DFT results

Crystal; Case; Functional; Remark; log10 of the net turnover frequency in s⁻¹ at 150 °C, neglecting competing reactions; log10 of the net turnover frequency in s⁻¹ at 250 °C, neglecting competing reactions; log10 of the net turnover frequency in s⁻¹ at 350 °C, neglecting competing reactions; log10 of the net turnover frequency in s⁻¹ at 450 °C, neglecting competing reactions
OH-terminated amorphous HfO2 (6.7 OH nm⁻²); "reaction C2H5S2* → C2H4S + S* + H* at a full inhibitor layer of 1,2-ethanedithiol (bound by ethanedithiol + OH* → C2H5S2* + H2O; 3.3 per nm²), 1.19 nm² cell"; transition-state theory on HSE06-D3(BJ)//r2SCAN+rVV10; "r2SCAN+rVV10 missed its lab check on layers' densities and losses; one patch of a glass that a learned potential made; the loss may only thin the layer; with estimated vibrations"; -12.3; -7.3; -3.9; -1.5